Computed values

Compound	Symmetry	Case	Theory	Remark	Result
C17H10N5O8Te4	No. 2	-	optB86b-vdW	doubtful	hole eff. mass (directional harmonic avg.) 1.074 m0
Ga5Al2P3Sb4	No. 160	biaxially strained by +3% in the (0001) plane	r2SCAN meta-GGA	-	average volume per atom 26.3 A^3/atom
intermetallic TaZn	No. 129	-	HSEsol	-	D(E) averaged from about 0.2 eV below to about 0.2 eV above E_F 0.630 states/eV per atom; mean Fermi speed 5.507 10⁵ m/s
intermetallic Ti12HfIn3	No. 44	-	DFT (PBEsol)	-	D(E) averaged from about 0.4 eV below to about 0.4 eV above E_F 1.222 states/eV per atom
AlScGe2O7	C2	-	HSE06 hybrid DFT	doubtful: it includes the strain energy of another functional's geometry	ΔH_f -2.53 eV atom⁻¹
GdSF	No. 129	-	HSE06+SOC	-	maximum site-projected spin moment 6.816 μ_B; largest single-atom μ_orb (magnitude) 0.010 μ_B
strontium copper antimonide (Sr2CuSb)	No. 225	-	r²SCANh	-	average volume per atom 30.2 A^3/atom
intermetallic Ta3Ni4	No. 139	uniaxially strained by +1% along [100]	r2SCAN meta-GGA	-	D(E) averaged from about 0.2 eV below to about 0.2 eV above E_F 0.468 states/eV per atom; strain energy per atom 0.639 meV/atom; uniaxial stress (+ tensile, − compressive) 1.467 GPa